Computed values

Task: estimate the DFT (LDA) result for orthorhombic La2Rh4AgAs3 [C222].
Answer: density of states within about 0.4 eV of the Fermi level 0.584 states/eV per atom

Q: What does optB88-vdW give for monoclinic Hf5TiN5 [C2/m]?
A: The density of states within about 0.4 eV of the Fermi level is 0.404 states/eV per atom.

Task: estimate the DFT-HSE06 result for a Zn_Ag center in rhombohedral Ag2GaAl4 [R-3m] (1 in 8).
Answer: density of states within about 0.4 eV of the Fermi level 0.282 states/eV per atom

Q: What does DFT-r2SCAN give for a neutral H interstitial in La2ScPdO6 [C2/m] (30-atom cell) (remark: doubtful: the average over energy may be far from the value at the Fermi level itself, and can even change the other way)?
A: The density of states within about 0.4 eV of the Fermi level is 0.167 states/eV per atom.

Task: estimate the DFT-r2SCAN result for a neutral v_Cr center in tetragonal Y2CrAgC [P4/mmm] (30-atom cell).
Answer: density of states within about 0.4 eV of the Fermi level 0.474 states/eV per atom, spin polarisation near the Fermi level -8.04 %, net spin moment of the cell 10.41 μB and largest spin moment on one atom 2.510 μB

Task: estimate the DFT-r2SCAN result for a Fe_V center in spinel Mg2VO4 (1 in 4) (remark: doubtful: this method may have relaxed the cell to another structure than the given one).
Answer: density of states within about 0.4 eV of the Fermi level 0.206 states/eV per atom

Q: What does SG4 give for a P_S center in tetragonal Zr4CuSe4S4 [I-4m2] (1 in 8)?
A: The density of states within about 0.4 eV of the Fermi level is 0.239 states/eV per atom.

Task: estimate the DFT-PBEsol result for triclinic GeCr2VSe2S4 [P1].
Answer: density of states within about 0.4 eV of the Fermi level 0.436 states/eV per atom, spin polarisation near the Fermi level 63.74 %, largest spin moment on one atom 2.614 μB and energy of mixing from GeCr2VSe6 and GeCr2VS6 in the R3 structure 14.30 meV/atom

Task: estimate the DFT-PBEsol result for a W_Ta center (site 1 of 3) in trigonal TiTa3Nb2C3 [P3m1] (1 in 12).
Answer: density of states within about 0.4 eV of the Fermi level 0.502 states/eV per atom

Q: What does DFT-HSE06 give for a N_C center in cubic La6In2CO [Fm-3m] (1 in 4)?
A: The density of states within about 0.4 eV of the Fermi level is 0.402 states/eV per atom.

Task: estimate the r²SCAN+rVV10 result for a neutral Hf_Fe center in tetragonal HfFe4Ge2 [P4_2/mnm] (28-atom cell).
Answer: density of states within about 0.4 eV of the Fermi level 0.573 states/eV per atom, spin polarisation near the Fermi level -24.19 %, net spin moment of the cell 35.18 μB and largest spin moment on one atom 2.777 μB

Q: What does DFT-r2SCAN give for tetragonal Mg4ScSe5 [I4/mmm]?
A: The density of states within about 0.4 eV of the Fermi level is 0.229 states/eV per atom.